Calculated properties

NiPt4Zn5 (P4/mmm, No. 123) by r2SCAN => volume-specific absorption cross-section σ_abs/V of a small sphere in H₂O (400–700 nm) 21 μm²/μm³, volume-specific absorption cross-section σ_abs/V of a small sphere in H₂O (700–1350 nm) 5.5 μm²/μm³
SrMg3Al (P21/m, No. 11) by r2SCAN => volume-specific absorption cross-section σ_abs/V of a small sphere in H₂O (400–700 nm) 14 μm²/μm³, volume-specific absorption cross-section σ_abs/V of a small sphere in H₂O (700–1350 nm) 4.9 μm²/μm³
Li3Hg2Tl (P4/mmm, No. 123) by r2SCAN => volume-specific absorption cross-section σ_abs/V of a small sphere in H₂O (400–700 nm) 12 μm²/μm³, volume-specific absorption cross-section σ_abs/V of a small sphere in H₂O (700–1350 nm) 1.7 μm²/μm³
TaVMo2B4 (Amm2) by r2SCAN => volume-specific absorption cross-section σ_abs/V of a small sphere in H₂O (400–700 nm) 14 μm²/μm³, volume-specific absorption cross-section σ_abs/V of a small sphere in H₂O (700–1350 nm) 5.1 μm²/μm³
La2YIn9 (P4/mmm) by r2SCAN => volume-specific absorption cross-section σ_abs/V of a small sphere in H₂O (400–700 nm) 15 μm²/μm³, volume-specific absorption cross-section σ_abs/V of a small sphere in H₂O (700–1350 nm) 3.4 μm²/μm³
Mg3Au5 (Cmmm) by r2SCAN => volume-specific absorption cross-section σ_abs/V of a small sphere in H₂O (400–700 nm) 17 μm²/μm³, volume-specific absorption cross-section σ_abs/V of a small sphere in H₂O (700–1350 nm) 2.4 μm²/μm³
LaYAgZn (F-43m, No. 216) by r2SCAN => volume-specific absorption cross-section σ_abs/V of a small sphere in H₂O (400–700 nm) 23 μm²/μm³, volume-specific absorption cross-section σ_abs/V of a small sphere in H₂O (700–1350 nm) 6.9 μm²/μm³
SrPt2Bi2 (P4/nmm) by r²SCAN+rVV10 => volume-specific absorption cross-section σ_abs/V of a small sphere in H₂O (400–700 nm) 21 μm²/μm³, volume-specific absorption cross-section σ_abs/V of a small sphere in H₂O (700–1350 nm) 7.0 μm²/μm³
ZrCoIrAl (F-43m, No. 216) by r2SCAN => volume-specific absorption cross-section σ_abs/V of a small sphere in H₂O (400–700 nm) 8.3 μm²/μm³, volume-specific absorption cross-section σ_abs/V of a small sphere in H₂O (700–1350 nm) 5.9 μm²/μm³
Sc4RuGa3 (P4/mmm, No. 123) by r2SCAN => volume-specific absorption cross-section σ_abs/V of a small sphere in H₂O (400–700 nm) 12 μm²/μm³, volume-specific absorption cross-section σ_abs/V of a small sphere in H₂O (700–1350 nm) 3.1 μm²/μm³
Y2Pd4ZnSn3 (P-4m2, No. 115) by r2SCAN => volume-specific absorption cross-section σ_abs/V of a small sphere in H₂O (400–700 nm) 26 μm²/μm³, volume-specific absorption cross-section σ_abs/V of a small sphere in H₂O (700–1350 nm) 6.3 μm²/μm³
Ca2PtIn6 (P-3m1, No. 164) by r2SCAN => volume-specific absorption cross-section σ_abs/V of a small sphere in H₂O (400–700 nm) 18 μm²/μm³, volume-specific absorption cross-section σ_abs/V of a small sphere in H₂O (700–1350 nm) 3.3 μm²/μm³